I atom loss from gaseous CH₂I to form CH₂ by CCSD(T)//ωB97X-D3(BJ) (remark: not checked against measurements) → BDE at 0 K 2.74 eV
amorphous SiO₂ with 1.4 free OH per nm², reaction Si* + ZrCl4(g) → [1 Zr in Si's place]* + SiCl4(g) at a top Si atom (originally bonded to 4 O), 1.45 nm² surface cell by HSE06-D3(BJ)//r²SCAN+rVV10 (remark: not checked against measurements; one patch of a glass that a learned potential made; the site is in a strained three-membered ring; the surface is metastable, as it has a lower form) → reaction energy for the conversion step 0.75 eV
(001)-(2×1) surface of Si, clean away from the reaction site, reaction SiH2* → SiH* + H* (decomposition of an adsorbed fragment; the group's H moves to a surface Si atom that is two bonds from its site) bridging the two atoms of one dimer (Si and Ge), 2.36 nm² surface cell by RPBE//r²SCAN+rVV10 (remark: r2SCAN+rVV10 missed its lab check on barriers; the path was followed in a higher electronic state) → barrier height 0.96 eV, reverse barrier 0.83 eV
InGaZnO₄ with an amorphous structure, Ga atom (bonded to 4 O; to 5 O without the defect; 3.92 Å from the defect) at interstitial H (charge +1; as a hydroxyl; nearest metals Zn at 2.2 Å, Zn at 2.4 Å, In at 2.5 Å, Ga at 2.7 Å and Ga at 2.8 Å) by HSE06 on r²SCAN geometries (remark: such values missed their lab check; a learned potential made the glass; the sign means little, as η is near 1) → ⁷¹Ga NMR quadrupolar coupling parameter C_Q -11.7 MHz
amorphous HfO₂ surface bearing 6.7 OH groups per nm², bis(cyclopentadienyl)dimethylhafnium adsorbed on a full inhibitor layer of bis(dimethylamino)dimethylsilane (bound by SiMe2(NMe2)2 + H* → SiC4H12N* + C2H7N; 1.7 per nm²), 1.19 nm² supercell by transition-state theory on r²SCAN+rVV10 (remark: not checked against measurements; one patch of a glass that a learned potential made; with estimated vibrations) → Arrhenius Ea for molecular desorption at 250 °C 0.50 eV, log10 of the pre-exponential factor for molecular desorption in s⁻¹ at 250 °C 17.8, common logarithm of k_des in s⁻¹ for the molecularly adsorbed species leaving intact at 150 °C 11.8, common logarithm of k_des in s⁻¹ for the molecularly adsorbed species leaving intact at 250 °C 12.9
hexagonal aluminum nitride in P6₃mc, No. 186, decohesion at a (101̄0) layer of interstitial hydrogen atoms, B4 structure, planar density of hydrogen atoms 12.95/nm², equivalent to 2 in each primitive cell of the plane, zero net cell charge, atomic layers 1.79 Å apart at the cleavage plane, each half ending in Al and N by HSE06 on r²SCAN geometries (remark: not checked against measurements; may depend on the slab's thickness; the guests' form in the crystal is probably only metastable) → change in relaxed work of separation per H atom (bulk-to-surface segregation energy, negative if embrittling) -2.23 eV, relative shift of the relaxed separation work from the pure-crystal value -98.8 %, relaxed W_sep (total for the two surfaces) 0.055 J m-2
the reaction CH2C(C)CH* → CH2C(C)C* + H* on Ru(0001) by RPBE//rev-vdW-DF2 (remark: not checked against measurements) → reaction energy relative to isolated adsorbed species, without coadsorbate interactions 0.33 eV
gaseous SiHMe3⁺, doublet, cation of: trimethylsilane by ωB97X-D3(BJ) → lowest Hirshfeld spin population among the CH3 ligands 0.05, highest Hirshfeld spin population on one methyl ligand 0.69
gaseous InMe2(NEt2), name: (diethylamido)dimethylindium by ωB97X-D3(BJ) → Hirshfeld charge q(In) 0.59 e, Hirshfeld charge on each CH3 ligand -0.18 e, diethylamido (NEt2) Hirshfeld group charge -0.23 e
clean RuAl(110) surface, Cl atom (bonded to Si) of intact adsorbed SiMeCl3, adsorbate coverage of 1.00 per nm² by PBEsol ΔSCF on r²SCAN+rVV10 geometries (remark: its lab check passed, but had no case like this; at best metastable, as a reacted form is lower; the hole is probably overscreened in this small cell; a charge-transfer final state, so the main line may lie higher) → chlorine 2p3/2 electron binding energy below the Fermi level after calibration against a single experimental peak 200.61 eV
gas-phase dissociative ionization e⁻ + SiH(NMe2)3 → SiH(NMe2)2⁺ + NMe2 + 2 e⁻ by PBE0-D3(BJ)//ωB97X-D3(BJ) (remark: not checked against measurements) → thermochemical threshold at 0 K 9.41 eV
S + Xe system (two neutral atoms in free space), lowest electronic state found, head-on collision, vs. center-of-mass energy by scalar-relativistic r²SCAN (remark: not checked against measurements) → apsis of the collision at 1 eV 2.159 angstrom, apsis of the collision at 3 eV 1.934 angstrom, apsis of the collision at 10 eV 1.685 angstrom, apsis of the collision at 30 eV 1.437 angstrom, apsis of the collision at 100 eV 1.135 angstrom, apsis of the collision at 300 eV 0.843 angstrom
amorphous InGaZnO_x (In/Ga/Zn molar ratio 2/1/3), O atom (bonded to 1 In and 2 Zn; to 1 In and 3 Zn without the defect; 3.33 Å from the defect) at an O vacancy (charge 0; the missing O was bonded to 1 In and 2 Zn; nearest metals In at 1.2 Å, Zn at 2.3 Å, Zn at 2.4 Å, In at 3.0 Å and Zn at 3.1 Å) by LAK on r²SCAN geometries (remark: such values missed their lab check; a learned potential made the glass; includes a lasting rearrangement of the glass) → C_Q (e²qQ/h) of ¹⁷O 3.33 MHz
the reaction MoO2* → MoO* + O* on Mo(110) by rev-vdW-DF2 (remark: this method missed its lab check; the saddle has no imaginary mode on a rigid slab; an earlier saddle may be higher) → intrinsic activation energy of the surface step, from the adsorbed reactant 0.17 eV
bixbyite indium oxide, N on the O site neighboring a F interstitial, charge -1, spin 1/2, about C1 symmetry, nucleus: In with 1 N at 2.13 Å and 5 O at 2.18 to 2.23 Å, 2.13 Å from the atom with the most spin by DD-PBE0 on HSE06 geometries (remark: a lower, rearranged state exists; the isotropic part lacks core polarization) → A_iso(¹¹⁵In) -200 MHz, axial component of the ¹¹⁵In hyperfine tensor, (A∥ − a_iso)/2 -1.83 MHz
Si in Fd-3m, in tension along [211], other stresses relaxed by r²SCAN → minimum acoustic wave modulus ρv_min² (17.5% strain in tension) 21.8 GPa
hydrogen interstitial defect in a-In-Ga-O, In/Ga = 1/5, realization no. 8 of the 180-atom cell, electron chemical potential at the CBM, atomic reference ½H₂ by HSE (remark: a learned potential made the glass; the activation energy is too high, to judge by measurements) → formation energy of the most stable site plus percolation barrier for migration, charge +1 0.80 eV
diamond (carbon), substitutional Rh, minimum-energy configuration at every charge state by r²SCAN (remark: the spin is unsure) → lowest principal elastic dipole moment at charge -1 and EF = Ev (positive sign: defect expands the lattice) 25.7 eV, middle eigenvalue of the elastic dipole tensor, charge state -1, EF at the valence band maximum (positive for lattice expansion) 26.9 eV, largest principal elastic dipole component, q = -1, Fermi level referenced to and set at the VBM (positive sign for lattice dilation) 57.9 eV
SrTiO₃ (perovskite, 4 f.u. cell, 1 La in place of Sr, 1 Al in place of Ti), lowest-energy arrangement considered, (001) film with in-plane lattice parameters fixed to those of SrMoO₃, SG P1 by r²SCAN+rVV10 (remark: not checked against measurements; for one orientation of the dopants) → La effective coordination number 10.6, maximum atomic displacement of La relative to its ideal position 0.13 angstrom, mean titanium–ligand distance 1.954 angstrom, minimum first-shell bond length R_min of Ti 1.887 angstrom, Ti effective coordination number 5.8, maximum atomic displacement of Ti relative to its ideal position 0.11 angstrom
chlorine adatom at the silicon-terminated (112) face of tetragonal MoSi₂ by rev-vdW-DF2 (remark: this method missed its lab check) → adsorption energy E_ads (negative = bound) -3.78 eV, ΔEf [HCl(g)/H₂(g) reference] -1.50 eV
bare anatase TiO2(101), surface Ti atom (bonded to 5 O, and to O of the adsorbate; 0.7 Å below the adsorbate-free surface's top heavy atom) beside intact adsorbed MeOH, coverage 0.86 per nm² by r²SCAN+rVV10 → smallest bond length d(Ti–O) 1.82 angstrom, largest bond length d(Ti–O) 2.06 angstrom, length of the Ti-O bond to the adsorbed species 2.20 angstrom
gaseous BCl2(SMe), name: dichloro(methanethiolato)borane by ωB97M-V//ωB97X-D3(BJ) (remark: not checked against measurements) → vertical ionization potential 9.89 eV, adiabatic ionization energy 9.56 eV, adiabatic electron affinity (AEA) 0.08 eV, negative-ion vertical detachment energy 1.51 eV
layered hexagonal (held flat) GaN with Be on 6.25% of the cation sites and compensating vacancies on 2.08% of the N sites, stress-free, one quasi-random Ga45Be3N47 cell by HSE06 on r²SCAN+rVV10 geometries (remark: this method missed its lab check) → theoretical energy gap (counting any defect levels) 1.56 eV
clean W(110), inhibitor layer of iodoethane (bound by EtI → C2H4* + I* + ½ H2), 1.48 nm² supercell by r²SCAN+rVV10 (remark: this method missed its lab check on layers' densities and losses; the first product reacted further) → saturation uptake per unit area, until sites run out or further molecules gain over 1.7 eV less than the first 2.7 molecules per nm²